Calculated properties

We ran LAK on AlFLi₂O₂ [P3̄m1, No. 164] and found that its E_form is -3.11 eV/atom.
We ran OFR2 on W₆IrNi intermetallic [Pm3̄, No. 200] and found that its electronic DOS in a window of about ±0.2 eV centered on the Fermi energy is 1.176 states/eV per atom.
When the hafnium zinc germanide HfZn₂Ge [P4/mmm, No. 123] is calculated with SCAN+rVV10, the volume per atom is 15.6 Å³ per atom.
We ran DFT (r2SCAN) on the molybdenum tungsten nitride MoW₂N₆ [C222, No. 21] and found that its maximum zone-centre phonon frequency ω_max of the modelled cell is 1189 cm^-1 and its mixing energy relative to WN₂ and MoN₂ in the P6422 structure is 2.893 meV per atom.
We ran DFT (r2SCAN) on CF₂La₂ [P3̄m1, No. 164] (remark: doubtful) and found that its orientationally averaged effective hole mass (harmonic average) is 3.534 m0.
When HfNb₂Au₉ intermetallic [P3̄m1, No. 164] (with the lattice vectors of Nb₂VAu₉) is calculated with DFT (r2SCAN) (remark: doubtful: two programs disagree under PBEsol), the mean nearest-neighbour distance is 2.915 Å.
When the hafnium aluminum carbide HfAlC₂ [P4/mmm, No. 123] (uniaxial strain ε = -2.4% along [001]) is calculated with hybrid DFT (HSE06), the volume per atom is 11.3 Å³ per atom.
When Ag2SnTeO6 [R3] is calculated with DFT (r2SCAN), the electron band mass is 0.25 m0.
When ErMnIr₄ intermetallic [F4̄3m, No. 216] (with the lattice vectors of ErMnCo₄) is calculated with TASK, the electronic DOS in a window of about ±0.2 eV centered on the Fermi energy is 0.755 states/eV per atom, the spin polarization near E_F is -18.01 % and the highest spin magnetic moment among all atomic sites is 4.184 μ_B.
When Nb₆PtAl intermetallic [Pm3̄, No. 200] is calculated with DFT-PBEsol, the E_form is -0.32 eV/atom.
When AlLiO₆PbSn [R3, No. 146] is calculated with mBJ, the electron band mass is 0.41 m0.
When β-AlCuO₂ is calculated with LMBJ, the theoretical minimum direct band gap is 1.047 eV.
When Au₂SiTe₄Zn [I4̄, No. 82] is calculated with B3PW91, the theoretical energy gap is 0.86 eV.
We ran DFT-PBEsol on ordered Mg₀.₅Cd₀.₂₅Zn₀.₂₅O [R3̄m, No. 166] (at p = 15 GPa) and found that its volume per atom is 9.6 Å³ per atom.
We ran PET-OMAD-S (machine-learned potential) on Cu₂HgIn₂SSe₄ [Cm, No. 8] and found that its K_0 is 59 GPa.
We ran DFT (r2SCAN) on ordered Ba₀.₅Sr₀.₅Si₂ [C222₁, No. 20] and found that its volume per atom is 24.4 Å³ per atom.
When C₂Ge₂La₂PbSiW₄ [I4mm, No. 107] is calculated with DFT (r2SCAN), the electronic DOS in a window of about ±0.4 eV centered on the Fermi energy is 0.440 states/eV per atom, the maximum zone-centre phonon frequency ω_max of the modelled cell is 697.8 cm^-1 and the mixing energy relative to La₂W₄SiGe₃C₂ and La₂W₄Pb₃SiC₂ in the I4mm structure is -1.367 meV per atom.
We ran DFT (r2SCAN) on ordered ZnTe₀.₇₅Se₀.₂₅ [Amm2, No. 38] and found that its electron band mass is 0.15 m0.
When Ba2AuO2Cl [R-3m] is calculated with DFT-PBEsol, the theoretical minimum direct band gap is 2.238 eV.
When Cd₂MgS₂Te [Imm2, No. 44] is calculated with DFT-PBEsol, the G_Hill is 15.81 GPa, the E_Hill is 43.06 GPa, the polycrystalline Poisson's ratio ν (Hill average) is 0.361, the speed of sound (longitudinal, polycrystalline) is 4.012 km s⁻¹ and the transverse elastic wave velocity in the polycrystal is 1.869 km s⁻¹.
When tetradymite-type Bi₂SeTe₂ [R3̄m, No. 166] (uniaxial strain ε = +3% along [11̄00]) is calculated with GFN1-xTB (tight binding), the strain energy per atom is 2.803 meV per atom and the longitudinal stress in uniaxial tension (+) or compression (−) is 1.084 GPa.
We ran DD-RSH-CAM on BaSrTiSe4 [P21/m] and found that its theoretical energy gap is 3.24 eV.
We ran PBEsol+D3(BJ) on H6S2IBr [R3m] (remark: doubtful: it relaxed to a cell whose proportions differ from the given one's by over 8%) and found that its volume per atom is 15.0 Å³ per atom.
When the potassium indium iodide K₂InI₅ [C2, No. 5] is calculated with CAM-B3LYP+SOC, the theoretical energy gap is 5.29 eV.